| Compound | Space group | Method | Result | measured |
|---|---|---|---|---|
| ThCr2Si2-type TlCo2Se2 | - | DFT (r2SCAN) | pressure derivative of the band gap 4.5 meV/GPa; theoretical dE_g/d ln V -0.20 eV; theoretical aV (lowest direct gap) 0.18 eV; logarithmic derivative of the magnetic moment with respect to volume 0.34; incompressibility K 44.2 GPa | - |
| Ag2InSe3 | Cc | r2SCAN+rVV10 | centre of gravity of the occupied Se 4p states with respect to the Fermi energy -2.68 eV | - |
| Pb3Se2I2 | C2/m, No. 12 | r2SCAN+rVV10 | electron effective mass along b 0.21 mₑ; electron effective mass along an axis tilted 4 degrees from [101] 0.35 mₑ; me* at 27° from c 0.90 mₑ | - |
| CsK2Ag3Bi2 | R-3m, No. 166 | r2SCAN+rVV10 | electric field gradient (EFG) Vzz at cesium nuclei -1.64 ×10²¹ V/m²; EFG asymmetry (Cs) 0.00; modulus of the cesium nuclear quadrupole coupling e²Qq/h 0.136 MHz; highest pure quadrupole resonance frequency of cesium 0.029 MHz; electric field gradient (EFG) Vzz at potassium nuclei 1.77 ×10²¹ V/m²; EFG asymmetry (K) 0.00 | - |
| zinc-blende InBi | - | r2SCAN+rVV10 | mean Bader atomic volume of indium 30.5 Å³; mean Bader atomic volume of bismuth 45.1 Å³ | - |
| KLiHgTe2 | I-4m2, No. 119 | r2SCAN+rVV10 shifted to the HSE06 gap | no(589 nm) 3.17; c-axis refractive index at 589 nm 3.15 | - |
| La2CuAu | Pmn21, No. 31 | DFT (r2SCAN) | density of states at the Fermi level with spin-orbit coupling 0.54 per eV per atom | - |
| Ca2LaNi2 | C2/c, No. 15 | DFT (r2SCAN) | ρλ figure of merit along the worst transport axis 36.1 ×10⁻¹⁶ Ω m² | - |
| La5Ga2Sn5 | C2/m, No. 12 | DFT (r2SCAN) | interband contribution to ε2 at 0.5 eV 38; interband contribution to ε2 at 0.75 eV 31; interband contribution to ε2 at 1 eV 28; interband contribution to ε2 at 1.25 eV 31; interband contribution to ε2 at 1.5 eV 25; interband contribution to ε2 at 2 eV 18 | - |
| LaTaO4 | P21/c | DFT (r2SCAN) | shear modulus 63.2 GPa; Young's modulus of elasticity 164 GPa; Poisson's ratio ν 0.30; crystallographic density Dx 7.54 g/cc; incompressibility K 99.0 GPa; universal anisotropy factor AU 6.6 | - |
| Sc2(TeO3)3 | P21/c | DFT (r2SCAN) | energy separation between the two highest valence bands 0.00 eV | - |
| CoGeTe | Pbca, No. 61 | DFT (r2SCAN) | theoretical smallest direct gap 0.34 eV; bandgap calculated with spin–orbit coupling (SOC) 0.24 eV | band gap = 0.6 eV (orthorhombic, approximate) |
| RaSO4 | Pnma, No. 62 | DFT (r2SCAN) | heat of formation -2.42 eV per atom | formation enthalpy = -352 kcal/mol (298 K) |
| WRuB | Pnma, No. 62 | DFT (r2SCAN) | V/N 11.7 Å^3/atom | - |
| Sr2ZnSi | P21/m, No. 11 | DFT (r2SCAN) | mean Bader atomic volume of strontium 22.7 Å³; mean Bader atomic volume of zinc 32.4 Å³; mean Bader atomic volume of silicon 40.3 Å³ | - |
| CeAg3Br8 | R-3m | r2SCAN+rVV10 | volume magnetization μ0M 0.034 T; DOS spin polarization at EF -90 % | - |